* AlNiCuMg in #216: HISS electronic DOS in a window of about ±0.2 eV centered on the Fermi energy 0.255 states/eV per atom, Fermi-surface average of vF 12.24 10⁵ m/s
* Nb2Ta3HfC3 in #156: PBEsol formation energy per atom -0.62 eV per atom
* TiCu4Te4 in #121, P = 8 GPa: PBEsol mean atomic volume 20.8 Å3/atom
* L12 InPt3 in #221, +2.25% uniaxial deformation along [111], cell otherwise fixed: r²SCAN lowest Γ-point phonon frequency excluding acoustic modes (imaginary reported as negative) 88.04 1/cm
* Na2SnGeCl6 in R3: PBEsol ε(0) 10.7
* ZnCuAu in #156: r²SCAN electronic DOS in a window of about ±0.2 eV centered on the Fermi energy 0.270 states/eV per atom, Fermi-surface average of vF 11.54 10⁵ m/s, ħω_p (directional average) 8.444 eV, unscreened plasma energy in the basal plane 8.693 eV, ħω_p,c 7.921 eV, direction-averaged ρλ 8.456 10⁻¹⁶ Ω m²
* BSiSbN4 in R3: r²SCAN mean atomic volume 14.6 Å3/atom
* MgCu2SnSSe3 in Cm: r²SCAN (remark: without LO-TO splitting) highest Γ-point phonon frequency 333 1/cm